Formula & System & Functional & Remark & Result \\
\hline
the reaction CCHCHCHCHCO* → CHCHCHCHC* + CO* on Rh(111) & - & RPBE//rev-vdW-DF2 & not checked against measurements & reaction energy with each species adsorbed separately -0.84 eV \\
surface reaction C$_{2}$H$_{4}$_ads → CH$_{2}$CH_ads + H_ads on single-crystal Ru(10$\bar{1}$5) & - & optB88-vdW//rev-vdW-DF2 & not checked against measurements & reaction energy with each species adsorbed separately 0.12 eV \\
model ruthenium native oxide, disordered RuO$_{2}$ on Ru(0001), OH density 3.8 per nm² & reaction RuO4 → RuO3* + O*, 1.57 nm² cell & r²SCAN+rVV10 & not checked against measurements; one patch of a glass that a learned potential made & ΔE$_{rxn}$ (separated reactants → adsorbed products) -1.85 eV \\
the reaction AlHCl* → AlCl* + H* on Cu(111) & - & r²SCAN+rVV10//rev-vdW-DF2 & this method puts whole depositions too far uphill & reaction energy with each species adsorbed separately -0.26 eV \\
SiHBr* → SiH* + Br* on the Si-terminated TaSi$_{2}$(10$\bar{1}$2) surface & - & optB88-vdW//rev-vdW-DF2 & not checked against measurements; the surface itself rearranges & reaction energy with each species adsorbed separately -0.29 eV \\
a-Al$_{2}$O$_{3}$ slab with 7.2 surface OH per nm² & reaction OH* + triazole → C2H2N3* + H2O (triazole = 1,2,4-triazole), 1.11 nm² cell & rev-vdW-DF2//r²SCAN+rVV10 & not checked against measurements; one patch of a glass that a learned potential made; other bonds change too; the slab has a lower form & ΔE$_{rxn}$ (separated reactants → adsorbed products) -0.36 eV; reaction energy from the separated reactants to the separated products 0.32 eV; byproduct desorption energy, E$_{des}$ 0.67 eV \\
a-SiO$_{2}$ slab with 4.1 surface OH per nm² & reaction [C2H3O2]* + Mo(PhEt)2 → [C2H3O2]Mo(PhEt)* + PhEt (Mo(PhEt)2 = bis(ethylbenzene)molybdenum) at a full inhibitor layer of acetic acid (bound by AcOH + OH* → C2H3O2* + H2O; 3.4 per nm²), 1.45 nm² cell & HSE06-D3(BJ)//r²SCAN+rVV10 & not checked against measurements; one patch of a glass that a learned potential made; the separated products may be too high; the slab has a lower form & reaction energy from the separated reactants to the separated products 1.29 eV \\
the reaction Ir(cyclo[CCHCHCHCH])(CO)2* → Ir(CO)2* + cyclo[CCHCHCHCH]* on Si-terminated IrSi(011) (axes b < a < c) & - & optB88-vdW//rev-vdW-DF2 & this method puts whole depositions too far uphill & reaction energy with each species adsorbed separately -0.27 eV \\
SiF* → F* + Si* on the Si-terminated C54-TiSi$_{2}$(111) surface & - & optB88-vdW//rev-vdW-DF2 & not checked against measurements; the surface itself rearranges & reaction energy with each species adsorbed separately 0.03 eV \\
bare Mo(110) & reaction Mo(C6H6)2 → C12H11Mo* + H* (by C-H scission), 1.12 nm² cell & r²SCAN+rVV10 & not checked against measurements; a structure isn't fully relaxed & energy change from isolated reactants to adsorbed products, surface annealed -4.46 eV \\
the reaction WBr2* → WBr* + Br* on Si-terminated tetragonal WSi2(112) & - & RPBE//rev-vdW-DF2 & this method puts whole depositions too far uphill & reaction energy with each species adsorbed separately -0.46 eV \\
scission of surface-bound IrO(CH$_{2}$CHCHCH$_{2}$) into surface-bound IrO and CH$_{2}$CHCHCH$_{2}$ on Ir(211) & - & optB88-vdW//rev-vdW-DF2 & this method puts whole depositions too far uphill & reaction energy with each species adsorbed separately -0.77 eV \\